[PET-MAD-S 1.6 (machine-learned potential)] SiGe (Cm), -2% biaxial strain in the (010) plane: strain energy Es = 8.587 meV/atom, avg. in-plane stress (+ = tension) = -3.371 GPa
[r²SCAN] Ba10InAl10Bi (Pmm2): largest Bi–ligand distance in the first coordination shell = 3.696 Å
[SevenNet-l3i5 (machine-learned potential)] BiNaS₂ (P4/mmm, no. 123): ΔHf = -0.7 eV/atom
[PBE] Bi₂ClO₄Y (P4/mmm, no. 123), +2.25% axial strain in the [001] direction (remark: doubtful): hole effective mass (harmonic mean over directions) = 1.048 mₑ
[CHGNet 0.3.0 (machine-learned potential)] S₂Ta, atomically thin sheet, biaxially strained in plane by +1% (remark: without LO-TO splitting): top zone-centre optical mode = 330 1/cm
[PBE] CrIr3 (Pm-3m): volume per atom = 14 Å^3/atom
[PBE+D3(BJ)] Mo₃S₈W (P6̄m2, no. 187), +1% (0001) biaxial strain: electron effective mass = 0.64 mₑ
[PBEsol] Mg2ZnO3 (I4/mmm), +0.8% biaxial strain in the (001) plane: volume per atom = 10 Å^3/atom